Calculated properties

- BaF2 (111), reaction BaI* + F* + SiI4(g) → BaI2* + SiFI3(g) at a top Ba atom (originally bonded to 7 F), 1.48 nm² cell: HSE06-D3(BJ)//r²SCAN+rVV10 (remark: not checked against measurements; a state may be metastable) ligand uptake energy (negative = exothermic) -0.83 eV
- As adatom on a freestanding 2H-MoS2 monolayer: DFT-HSE06 (remark: the same atoms are lower as another defect; not checked against measurements) binding energy of the free neutral atom to the sheet (positive if bound) 0.08 eV
- cubic ruthenium monosilicide [Pm-3m], in tension along [210], other stresses relaxed: RPBE (remark: not checked against measurements; in r2SCAN an instability sets in before the peak) critical engineering strain εc at peak tensile stress 17.5 %
- dissociation of adsorbed AlCl3 into adsorbed AlCl2 and Cl on CH2CHCH2-precovered Al/Ir-terminated IrAl(110) (2.9 CH2CHCH2/nm²), 1.02 nm² cell: harmonic transition-state theory on RPBE//rev-vdW-DF2 (remark: the saddle has no imaginary mode on a rigid slab; may be too fast, as any rise to the separated fragments isn't counted) log10 of the forward rate coefficient in s⁻¹ at 200 °C 6.2, log10 of the forward rate coefficient in s⁻¹ at 300 °C 7.3, log10 of the forward rate coefficient in s⁻¹ at 400 °C 8.0, log10 γ (reaction probability per gas-phase collision with the surface, no blocking by the layer, 300 °C) -1.4
- orthorhombic ordered Mg0.5Zn0.5O [Pmc21], Cr-for-Zn substitution (Cr_Zn), an ordered alloy: DD-RSH-CAM (remark: less sure for a partly filled d or f shell; the host's gap may be too wide; this method missed its lab check) ε(2+/1+) − Ev 2.20 eV, Ec − ε(2+/1+) 3.53 eV, ε(1+/0) − Ev 4.37 eV, Ec − ε(1+/0) 1.36 eV
- cuprite dicopper oxide, Cl-for-O substitution (Cl_O), net spin 1 μB at charge 0 and 0 μB at charge -1, in a metastable form at charge 0: HISS (remark: it has rearranged away from the named sites; one charge is never the lowest (negative U); one vibration describes it poorly; such values missed their lab check) mean number of phonons emitted (Huang–Rhys factor) on relaxing in charge state 0 from the charge -1 geometry 41, 1D effective phonon energy ħΩ, charge 0, 0/-1 CCD 9 meV, mean number of phonons emitted (Huang–Rhys factor) on relaxing in charge state -1 from the charge 0 geometry 39, 1D effective phonon energy ħΩ, charge -1, 0/-1 CCD 7 meV, emission FWHM at 0 K for electron capture in charge state 0 0.14 eV, FWHM at 0 K of the luminescence from hole capture by a centre of charge -1 0.14 eV
- an extra Co atom in amorphous TeO2, charge -1, Fermi level at mid-gap, mean over cells' lowest sites: DFT-r2SCAN (remark: not checked against measurements; a learned potential made the glass; charge or spin leaves the guest in some cells) solution energy referenced to bulk Co 0.80 eV, insertion energy relative to an isolated Co atom -3.83 eV
- wurtzite aluminium nitride [P63mc], B-for-Al substitution next to interstitial N (B_Al–N_i), charge 0, spin 1/2, about Cs symmetry, nucleus: Al with 4 N at 1.86 to 1.88 Å, 2.93 Å from the atom with the most spin: r²SCAN on HSE06 geometries (remark: the isotropic part lacks core polarization) a_iso(²⁷Al) -11.5 MHz, axial part b of the aluminum-27 hyperfine interaction (A∥ = A_iso + 2b) 0.44 MHz
- a bilayer of SnSSe (S-Sn-Se from the bottom) in AbC CbA stacking, sites lettered from the bottom, anions in capitals: rev-vdW-DF2 (remark: not checked against measurements) potential step ΔV (upper minus lower vacuum) 667.5 mV
- F on O's site in amorphous InGaZnO4, at an O site originally bonded to Ga at 1.91 Å, In at 2.14 Å, In at 2.26 Å, In at 2.33 Å: DFT-HSE06 (remark: a learned potential made the glass; not checked against measurements; one site in one model) Fermi level, counted upwards from the conduction band minimum, at which the ion takes two electrons and parts into a neutral O vacancy and a distant ion (charge +1) 1.03 eV
- a CuInP2S6-type monolayer of CuScP2Se6, in a form with the mobile ion in the middle plane, moved towards the other metal, on the polar form's lattice: r²SCAN+rVV10 (remark: not checked against measurements) ΔE relative to the polar state -36.34 meV per 10-atom cell
- P21/c HfO2 with 3.12% of the cations replaced by Sc and 3.12% by P, stress-free, one quasi-random Hf30ScPO64 cell: r²SCAN+rVV10 theoretical density 9.698 g/cc, effective polar phonon wavenumber 346 1/cm
- OH adsorbed on hydroxylated α-Al2O3(0001), with 5.1 terminal OH and 5.1 bridging OH per nm², coverage 0.73 per nm², intact: r²SCAN+rVV10 (remark: the gap nearly closes, so it's sensitive to the cell and method; at best metastable, as a reacted form is lower in r2SCAN+rVV10; a bond of the surface opens) adsorbate net charge from Bader analysis -0.84 e, E_vac(after adsorption) − E_vac(before adsorption) -0.39 eV, adsorbate magnetic moment, Hirshfeld spin analysis, magnitude 0.00 Bohr magnetons
- bare Re(0001) surface, ordered monolayer of the thiol C10H5F17S (R-SH → RS* + ½ H2, R = 1H,1H,2H,2H-perfluorodecyl), 2.54 molecules per nm², 1 per cell: rev-vdW-DF2 (remark: not checked against measurements) SAM formation energy per molecule vs the unfunctionalized surface and gas-phase precursor (negative if exothermic) -2.63 eV, ΔE_rxn per unit area (vs uncoated surface + gas, negative if exothermic) -6.7 eV/nm², bare-surface work function Φ0 5.28 eV
- neutral Si–N hydrolysis of SiF3-NHSi(NH2)3 (Si3N4 cluster model) in water, 3 further explicit waters, in pure water, associative path: ωB97M-V/SMD//B3LYP-D4 (remark: this method missed its lab check; ωB97M-V's Si-N barriers are far below those from measured etch rates) gas-phase electronic contribution to the activation free energy at 25 °C 22.4 kJ mol⁻¹, continuum solvation term of the activation Gibbs energy ΔG‡ at 25 °C 37.2 kJ mol⁻¹, zero-point energy contribution to the Gibbs free energy of activation at 25 °C -8.6 kJ mol⁻¹, thermal enthalpy part of the Gibbs energy barrier at 25 °C -5.4 kJ mol⁻¹, entropic barrier −TΔS‡ at 25 °C 10.7 kJ mol⁻¹
- a-Zr2Al2O7, one N2 molecule, at one cell's lowest site, centred 2.17 Å from the nearest atom of the undisturbed glass, closest contact N to Zr 2.47 Å: rev-vdW-DF2 on r²SCAN+rVV10 geometries (remark: not checked against measurements; a learned potential made the glass; bonds of the glass change; for the intact gas, which may also react with the glass) binding energy of the dissolved species in the host (free gas as zero, negative if bound) 1.14 eV